an isolated pair of neutral H and Lu atoms, lowest electronic state found, positive if the Lu end is positive; scalar-relativistic r²SCAN; dipole moment μ at an interatomic distance of 0.3 Å: 0.18 D; dipole moment μ at an interatomic distance of 0.35 Å: 0.18 D; dipole moment μ at an interatomic distance of 0.4 Å: 0.20 D; dipole moment μ at an interatomic distance of 0.45 Å: 0.24 D; dipole moment μ at an interatomic distance of 0.5 Å: 0.31 D; dipole moment μ at an interatomic distance of 0.6 Å: 0.23 D
amorphous 1:1:2 indium-gallium-zinc oxide, O atom (bonded to 1 In and 2 Ga; to 1 In, 2 Ga and 1 Zn without the defect; 3.76 Å from the defect) at interstitial H (charge +1; as a hydroxyl; nearest metals Zn at 2.6 Å, In at 2.6 Å, In at 2.8 Å, Zn at 2.8 Å and Ga at 3.0 Å); HSE06 on r²SCAN geometries (remark: such values missed their lab check; a learned potential made the glass); ¹⁷O NMR quadrupolar coupling parameter C_Q: 5.31 MHz
the gas-phase dissociative ionization e⁻ + CoI(CO)2 → Co(CO)2 + I⁺ + 2 e⁻; PBE0-D3(BJ)//ωB97X-D3(BJ) (remark: not checked against measurements; the double hybrid and the other functionals disagree; includes a large, rough spin-orbit shift); Eth (thermochemical, 0 K): 13.18 eV
gas-phase reaction Si(CH3)3(NHSi(CH3)3) + SiCl(OSiH3)3 → SiCl(CH3)3 + Si(CH3)3(NHSi(OSiH3)3), second reactant: a molecular model of a chloride; surface modeled: silica; PBE0-D3(BJ)//ωB97X-D3(BJ) (remark: not checked against measurements; part of the path wasn't followed, so the barrier may be higher); activation enthalpy at 298 K relative to the separated reactants on the singlet surface: 70.4 kJ mol⁻¹
interstitial F in a stack of amorphous HfO2 between W(110) electrodes with 6.2 more O per nm², 2.2 Å from the electrode's outer plane at interface 1, 8.8×10¹³ per cm²; r²SCAN (remark: one site in one model); number of electrons the electrode gains from the defect, from Bader analysis: -0.51; d(F–Hf), shortest bond of the F atom: 2.18 Å; net atomic charge of F from Bader analysis: -0.78 e
bare TiN(100), reaction Ru(EtCp)(dmpd) → Ru(EtCp)* + dmpd* (Ru(EtCp)(dmpd) = (2,4-dimethylpentadienyl)(ethylcyclopentadienyl)ruthenium) at a full inhibitor layer of acetic acid (bound by AcOH → C2H3O2* + ½ H2; 5.6 per nm²), less one molecule per cell,, 1.78 nm² cell; optB88-vdW//r²SCAN+rVV10 (remark: not checked against measurements; a product has no bond to the surface, and might desorb); adsorbed-product state energy with respect to the isolated reactants: 0.18 eV
H-terminated Si(100)-(2×1), one H per surface dimer atom, reaction PH2(tBu) → PH2* + tBu* (opening one of the surface's Si-Si bonds; PH2(tBu) = (tert-butyl)phosphine), 1.18 nm² supercell, gas pressure 10 Pa; transition-state theory on optB88-vdW//r²SCAN+rVV10 (remark: r2SCAN+rVV10 missed its lab check on sticking probabilities; with estimated vibrations); log10 of the site-normalised net rate (s⁻¹) at 150 °C, parallel reactions not considered: -20.0; log10 of the site-normalised net rate (s⁻¹) at 250 °C, parallel reactions not considered: -16.2; log10 of the site-normalised net rate (s⁻¹) at 350 °C, parallel reactions not considered: -13.6; log10 of the site-normalised net rate (s⁻¹) at 450 °C, parallel reactions not considered: -11.8
ruthenium monosilicide [Pm-3m], freestanding [111]-oriented nanowire, 0.43 nm in diameter,, 6-atom Ru3Si3 repeat unit, axial transport at 300 K; r²SCAN (remark: not checked against measurements; magnetic here, unlike the bulk, perhaps spuriously); Sharvin conductance at a Fermi-level offset of -0.2 eV: 1.59 G₀; Sharvin conductance at a Fermi-level offset of -0.1 eV: 1.53 G₀; Sharvin conductance at a Fermi-level offset of +0.1 eV: 2.53 G₀; Sharvin conductance at a Fermi-level offset of +0.2 eV: 3.03 G₀
tetragonal PbTiO3 [P4mm], Si on Ti's site, with the pure elements as reservoirs; HSE06 (remark: a hybrid suits this metal reservoir poorly; not checked against measurements); formation energy with the Fermi level at midgap: 2.42 eV; preferred defect charge q with the electron chemical potential at mid-gap: 0.00 e; defect formation energy of the 0 charge state for EF at the valence band edge: 2.42 eV
the Σ41 (910)[001] symmetric tilt grain boundary in bcc W; PBEsol (remark: not checked against measurements; may depend on the cell's size); work of separation: 6.72 J m⁻²
MgAg2In intermetallic [Fm-3m], relaxed using the r2SCAN functional; r²SCAN (remark: the lattice has imaginary phonons at 295 K in one or more functionals); specific Sharvin conductance, (001) plane: 0.618 ×10¹⁵ S/m²; specific Sharvin conductance, (110) plane: 0.610 ×10¹⁵ S/m²; specific Sharvin conductance, (111) plane: 0.635 ×10¹⁵ S/m²
SrIrIn4 [Pmma], r2SCAN structure, axes b < c < a; r²SCAN + spin-orbit coupling; average carrier speed at the Fermi level: 6.77 ×10⁵ m/s
(La, Ga) co-substituted perovskite SrTiO3 (4 La on Sr sites and 4 Ga on Ti sites per 8 formula units), one SQS supercell relaxed to zero stress, P1 symmetry, pseudocubic a ≤ b ≤ c; PBEsol (remark: not checked against measurements; the cell is polar, so this may be a frozen ferroelectric's response; omits the quantum motion that keeps real SrTiO3 non-polar; includes local shifts around the defects); polarization P from ionic displacements and formal charges: 2.8 μC/cm²
GaN (wurtzite), Zn content 4.17% and Ge content 4.17% of cation sites, no applied stress, one SQS realization with cell contents Ga44Zn2Ge2N48; r²SCAN+rVV10; effective CN of N: 4.0; d_mean(N), bond length: 1.942 Å
wurtzite Al0.75Sc0.25N with In on 2.08% of the cation sites, stress-free, one quasi-random Al35Sc12InN48 cell; r²SCAN+rVV10; mean Bader net atomic charge on aluminum: 2.50 e; mean Bader net atomic charge on scandium: 1.89 e; mean Bader net atomic charge on indium: 1.52 e; mean Bader net atomic charge on nitrogen: -2.32 e
splitting of AlH(CH3)* into AlH* + CH3* on the mixed aluminum/iridium-terminated IrAl(110) surface; harmonic transition-state theory on RPBE//rev-vdW-DF2 (remark: a bond is so stretched that an adsorbate may be little more than its pieces; the barrier may be far too high, as the path may not begin at the reactant's lowest pose; an earlier saddle may be higher); log10 of the rate constant of the forward reaction in s⁻¹ at 200 °C: -6.5; log10 of the rate constant of the forward reaction in s⁻¹ at 300 °C: -3.4; log10 of the rate constant of the forward reaction in s⁻¹ at 400 °C: -1.2
amorphous-phase In2O3, O atom (bonded to 3 In; 2.47 Å from the defect) at interstitial H (charge -1; as H on metal; nearest metals In at 2.0 Å, In at 2.0 Å, In at 2.6 Å, In at 2.8 Å and In at 3.4 Å); HSE06 on r²SCAN geometries (remark: such values missed their lab check; a learned potential made the glass; usually not the lowest form at this charge); ¹⁷O NMR quadrupolar coupling parameter C_Q: 3.87 MHz
Ru(0001) surface with a monolayer of hydrogen adsorbed at fcc hollow sites, surface Ru atom (bonded to 3 H and 9 Ru, and to P of the adsorbate; 0.3 Å above the adsorbate-free surface's top heavy atom) beside intact adsorbed PH3, areal coverage of 0.99 per square nanometer; RPBE ΔSCF on r²SCAN+rVV10 geometries (remark: its lab check passed, but had no case like this); binding energy of the Ru 3d5/2 photoemission line (zero at the Fermi level, calibrated using one measured line): 280.01 eV; Ru 3d5/2 binding energy shift relative to the substrate peak: 0.01 eV
gas-phase dipolar dissociation e⁻ + RuH → Ru⁺ + H⁻ + e⁻; ωB97M-V//ωB97X-D3(BJ) (remark: not checked against measurements; includes a large, rough spin-orbit shift; an atom's spin-orbit lowering may be too small); Eth (thermochemical, 0 K): 8.86 eV
HF-induced Zr–N bond rupture in the oxidized zirconium nitride surface model Zr(OH)3-NHZr(OH)3 under aqueous conditions, 3 extra explicit H2O, [etchant] = 1 M, incoming ligand coordinates to the metal first; PBE0-D3(BJ)/SMD//B3LYP-D4 (remark: this method missed its lab check; rough, as its top isn't a saddle; the metal has fewer neighbors than in many solids, so may react far more easily than its film; the metal may hold too few waters; ωB97M-V's barriers on metals are below measured ones; forms with a further bridge, which can be much lower, were left out); Gibbs free energy barrier at 25 °C (largest rise from the reactants or any preceding minimum): 44.4 kJ mol⁻¹; lg(k/s⁻¹) per bond from Eyring theory at 25 °C and c(etchant) = 1 mol/L: 5.0
BH2F* dissociation to BH2* + F* at the (211) surface of rhodium; RPBE//rev-vdW-DF2 (remark: only an estimate, as no saddle converged); activation energy (Ea) relative to the adsorbed reactant state: 2.21 eV; transition-state energy referenced to the vapour-phase reactant: 0.66 eV
wurtzite Al0.75Sc0.25N(0001) capacitor with B-terminated TiB2(0001) electrodes under short-circuit boundary conditions, film thickness: 8 cation planes, alloy order: zigzag minority-cation chains, electrodes: AlB2-type TiB2 strained to the film, interfaces: abrupt, single domain; LDA on r²SCAN+rVV10 geometries (remark: the same calculation in r2SCAN+rVV10 missed its lab check; the electrode is strained by up to 6.8%; includes any change in the interface's bonding); change in the interfacial barrier EC − EF on ferroelectric switching (P away from minus toward the electrode): -1.20 eV
product complex of the gas-phase silylation Cu(acac)2 + Si2H6 → Cu(SiH3)(acac) + SiH3OC(CH3)(CHC(CH3)(O)), doublet; acac: acetylacetonate; ωB97X-D3(BJ); r_Cu–O (bond cleaved in the reaction): 2.06 Å; Mayer bond order of the reaction's scissile Cu–O bond: 0.30; d(Si–Si) of the breaking bond: 4.00 Å; Mayer BO for the Si-Si bond that undergoes cleavage: 0.00; separation of the copper and silicon atoms between which the reaction forms a bond: 2.33 Å; Mayer bond order (MBO) of the Cu–Si bond created during the reaction: 0.87
copper [Fm-3m], indium as a solute on the (111) face, 12.4 Å terraces separated by type-A steps on unreconstructed (557), with one In atom adsorbed in a threefold fcc terrace hollow for every 7.6 Å of step; PBEsol (remark: not checked against measurements; on a coarse k-mesh); E − E(adatom at its most stable terrace site): 0.02 eV